Computed values

At the rev-vdW-DF2 level, As_Si (next to 1 Fe, 7 Hf and 1 Si) in Hf2FeSi2 (C2/m, No. 12) (1 in 12) shows a DOS near EF (about ±0.4 eV) of 0.570 states/eV per atom.